Simulation summary

We ran PBEsol on HSE06 geometries on a Mo_Hf center in monoclinic hafnium dioxide (space group P2_1/c) (charge +1, spin 1/2, about C1 symmetry, nucleus: Mo with 7 O at 1.89 to 2.26 Å, part of the defect and with the most spin) (remark: transition-metal guests' couplings missed their lab check; the orbital term is left out, and may be large) and found that its isotropic ⁹⁵Mo hyperfine coupling a is 58.9 MHz and its axial ⁹⁵Mo hyperfine coupling b (A∥ = a + 2b) is -33.6 MHz. We ran binary-encounter-Bethe (BEB) theory on Hartree-Fock orbitals with an ωB97M-V threshold on gaseous PdO (name: palladium monoxide) (remark: not checked against measurements; Hartree-Fock's electronic state may differ from DFT's) and found that its σ_ion (total, electron impact, 10 eV) is 0.0527 Å², its σ_ion (total, electron impact, 12 eV) is 0.265 Å², its σ_ion (total, electron impact, 15 eV) is 1.09 Å², its σ_ion (total, electron impact, 20 eV) is 2.57 Å², its σ_ion (total, electron impact, 30 eV) is 4.57 Å² and its σ_ion (total, electron impact, 50 eV) is 6.33 Å². When the elementary step CCO* + * → CO* + C* on Rh(111) is calculated with r2SCAN+rVV10//rev-vdW-DF2 (remark: the same calculation in rev-vdW-DF2 missed its lab check; the slab's lower magnetic state isn't used), the transition-state energy relative to the adsorbed reactant is 0.41 eV. We ran PBE0-D3(BJ)/SMD//B3LYP-D4 with 12 explicit outer waters on [Ce(H2O)8]³⁺(aq) + H3SiO4⁻(aq) ⇌ [Ce(H3SiO4)(H2O)7]²⁺(aq) + H2O (ligand, in any protonation state: silicate) (remark: the same calculation in ωB97M-V/SMD missed its lab check; the method's mean absolute error on like measurements is 2.2 log units) and found that its log10 of the complex formation constant at 25 °C is 5.1.